DFT results

Q: What does DFT (LDA) give for vacancy-compensated Al-doped Pca2₁ Hf0.75Zr0.25O2, Al on 12.5% of cation sites and vacancies on 3.12% of O sites (zero stress, one Hf21Zr7Al4O62 special quasirandom structure (SQS)) (remark: not checked against measurements)?
A: The ε_∞ (mean) is 4.98.

Task: estimate the DFT-HSE06 result for polar orthorhombic (Pca21) Hf0.5Zr0.5O2 with Be on 9.38% of the cation sites and compensating vacancies on 4.69% of the O sites (stress-free, one quasi-random Zr15Hf14Be3O61 cell) (remark: not checked against measurements).
Answer: ε_∞ (mean) 4.34

Q: What does DFT-PBEsol give for P42/nmc-phase Hf0.75Zr0.25O2 whose cation sites are 6.25% Ga and whose O sites are 1.56% vacant, the vacancies compensating the dopant (zero stress, one Hf23Zr7Ga2O63 special quasirandom structure (SQS)) (remark: not checked against measurements; the tetragonal cell is distorted, and is tetragonal only on average; the cell is held, and may deform if free; the atoms moved further after the cell was relaxed, which leaves some stress)?
A: The ε_∞ (mean) is 5.14.